1. the reaction Zn(C2H5)2F* → Zn(C2H5)F* + C2H5* on Ru(0001): harmonic transition-state theory on optB88-vdW//rev-vdW-DF2 (remark: the same calculation in rev-vdW-DF2 missed its lab check on barriers) log10 of the forward rate constant in s⁻¹ at 200 °C 12.5, log10 of the forward rate constant in s⁻¹ at 300 °C 12.6, log10 of the forward rate constant in s⁻¹ at 400 °C 12.6, common logarithm of the rate constant of the back reaction in s⁻¹ per site, at 300 °C and unit coverages 7.0
2. dissociation of adsorbed MoO2Br2 into adsorbed MoO2Br and Br on O-precovered Mo(110) (10.7 O atoms per nm²), 1.12 nm² of surface per periodic cell: harmonic transition-state theory on r2SCAN+rVV10//rev-vdW-DF2 (remark: the same calculation in rev-vdW-DF2 missed its lab check on clean surfaces' barriers; the layer rearranges into a higher form than its reference, and a lower one may exist; it may split as it lands; the layer has a lower arrangement that the search missed; the barrier may be too high, as the path starts above the reactants' lowest state) log10 of the forward rate constant in s⁻¹ at 200 °C 6.0, log10 of the forward rate constant in s⁻¹ at 300 °C 7.3, log10 of the forward rate constant in s⁻¹ at 400 °C 8.1